Calculated properties

Crystal & Space group & Case & Method & Remark & Theoretical band gap [eV] & experimental value \\
\hline
lanthanum oxytelluride (La$_{2}$O$_{2}$Te) & I4/mmm & +2.25% [110] uniaxial strain, lateral dimensions fixed & HSE06 & - & 2.68 & - \\
Ba$_{2}$O$_{6}$SeZn & Fm$\bar{3}$m & - & HSE06 & - & 1.46 & - \\
ordered AgGa$_{0.5}$Al$_{0.5}$S$_{2}$ & I$\bar{4}$ & - & PBEsol & - & 1.37 & - \\
Sr2CaRuO6 & I4/m & - & HSE06 & doubtful & 0.66 & - \\
Sr2CdSe3 & Immm & - & GW (G0W0 from r2SCAN) & - & 2.65 & - \\
potassium tantalum oxide (KTaO$_{3}$) & Cmmm & - & MS2 & - & 2.36 & KTaO3 (perovskite, Pm-3m): band gap 3.6 eV \\
CoGa$_{2}$Ni & P4/mmm & - & LDA & - & 0.00 & - \\
C$_{3}$Nb$_{3}$Ta & R3m & - & PBEsol & - & 0.00 & - \\